DFT results

Compound	Space group	Method	Result
ScZrS<sub>3</sub>	#188	DFT (r2SCAN)	Sc 3d PDOS per atom integrated over occupied states 1.7; Zr 4d PDOS per atom integrated over occupied states 2.7; S 3p PDOS per atom integrated over occupied states 4.7; band center ε_3p − E<sub>F</sub> of occupied S states -4.09 eV
HfV<sub>2</sub>Ru<sub>5</sub>B<sub>2</sub>	#127	DFT (r2SCAN)	resistivity–mean free path product along the worst axis 85.4 ×10⁻¹⁶ Ω m²
ordered YHf<sub>0.5</sub>Zr<sub>0.5</sub>P<sub>2</sub>	#10	DFT (r2SCAN)	density of states at the Fermi level 0.38 per eV per atom
RbTl<sub>2</sub>VBr<sub>8</sub>	#10	r²SCAN+rVV10	mean atomic volume 32 Å³/atom